Calculated properties

At the r2SCAN ΔSCF on HSE06 geometries level, an O atom (bonded to 2 Al at 1.82 to 1.84 Å and 1 Zr at 2.12 Å; 0.6 Å into the amorphous ZrO2 from the interface) in a stack of all-amorphous ZrO2-on-Al2O3 stack (remark: atoms' shifts narrowly missed their lab check; one small model of the interface) shows an O 1s chemical shift from the average binding energy in the bulk-like region of the amorphous ZrO2 of 0.31 eV. At the r2SCAN ΔSCF on r2SCAN+rVV10 geometries level, an O atom (in C6H15O3Si; bonded to C and Si) of reacted Si(OEt)4 (split into C6H15O3Si (on Al and Ru) and C2H5O (on Al and Ru)) on bare RuAl(110) surface (adsorption density 1.00 nm⁻²) (remark: not checked against measurements; other products may be lower; the hole is probably overscreened in this small cell) shows a core-level O 1s binding-energy shift (relative to O bonded to C and Si in gaseous Si(OEt)4, after adding the adsorbate-free surface's work function) of -0.70 eV and a final-state (screening) part of the O 1s shift (relative to O bonded to C and Si in gaseous Si(OEt)4, after adding the adsorbate-free surface's work function) of -1.99 eV.